Ag3Cu (P4/nmm, tetragonal), (101)-oriented surface, 8.4 Å film by vdW-DF-C09 (remark: doubtful: it includes the strain energy of another functional's geometry) => surface energy γ 1.64 J/m^2
Au2Cu (I4/mmm, tetragonal), (001)-oriented surface, 21.9 Å film by PBEsol => surface energy γ 0.98 J/m^2
Sc6RuGa2 (P-62m, hexagonal), (10-10)-oriented surface, 6.6 Å film by HSE06 (remark: doubtful: it includes the strain energy of another functional's geometry) => surface energy γ 1.40 J/m^2
YbAuIn2 (Cmcm), (001) surface, 7.5 Å film by MACE-MPA-0 (machine-learned potential) => surface energy γ 0.80 J/m^2
SmRh (Pm-3m, cubic), (110)-oriented surface, 7.2 Å film by PET-OMat-S (machine-learned potential) => surface energy γ 1.07 J/m^2
Ga2Al3O8 (C2/m, monoclinic), (100)-oriented surface, 13.5 Å film by HSEsol (remark: doubtful: it includes the strain energy of another functional's geometry) => surface energy γ 1.15 J/m^2
CaNi2O5 (Pmmn, orthorhombic), (100)-oriented surface, 5.4 Å film by r2SCAN+rVV10 (remark: doubtful: it includes the strain energy of another functional's geometry) => surface energy γ 0.95 J/m^2
La3AuGa2 (P4/mmm, tetragonal), (110)-oriented surface, 10.6 Å film by r²SCAN => surface energy γ 0.81 J/m^2
SrYAgSe3 (P21/m), (100) surface, 8.0 Å film by PBEsol => surface energy γ 0.76 J/m^2
NiGeO3 (R-3, rhombohedral), (0001)-oriented surface, 4.5 Å film by r²SCAN => surface energy γ 0.95 J/m^2
TiCu4 (I4/m), (100) surface, 8.7 Å film by PBEsol => surface energy γ 2.37 J/m^2
Rb3AuSn4 (Pmmn, orthorhombic), (001)-oriented surface, 13.1 Å film by PBEsol => surface energy γ 0.44 J/m^2
BaMgBiH (P3m1, trigonal), (11-20)-oriented surface, 12.0 Å film by r²SCAN => surface energy γ 0.61 J/m^2
MgCdTe2 (Pmn21, orthorhombic), (110)-oriented surface, 11.9 Å film by optB88-vdW => surface energy γ 0.37 J/m^2
Y6GaTe5 (C2/m), (010) surface, 19.2 Å film by r²SCAN => surface energy γ 0.69 J/m^2
Pb2SnS2Te (P-3m1, trigonal), (11-20)-oriented surface, 4.3 Å film by r²SCAN => surface energy γ 0.15 J/m^2